La2Cd2SbPO2 [P4mm] was studied in r2SCAN, where its r2SCAN band gap without spin-orbit coupling equals 1.21 eV.

Ba2CaIn2P4 [C2/m, #12] was studied in r2SCAN+rVV10 shifted to the HSE06 gap, where its refractive index extrapolated to infinite wavelength equals 3.04, its ε_∞ equals 9.23, its index of refraction at 589 nm equals 3.63, its static electronic birefringence equals 0.116, its refractive-index anisotropy at 589 nm equals 0.254 and its direct absorption edge (α = 1 μm⁻¹) equals 1.43 eV.

Within HSE06, Ca2HfVO6 [P21/c] is found to have a calculated energy gap of 2.52 eV.

Within r2SCAN, Ni4Cu2Al [P21/m, #11] is found to have a per-atom electron population of the occupied Ni(3d) states of 8.9, a barycentre of the filled part of the Ni 3d band referenced to the Fermi energy of -1.82 eV, a per-atom electron population of the occupied Cu(3d) states of 9.7, a barycentre of the filled part of the Cu 3d band referenced to the Fermi energy of -3.25 eV, a per-atom electron population of the occupied Al(3p) states of 2.6 and a barycentre of the filled part of the Al 3p band referenced to the Fermi energy of -4.26 eV.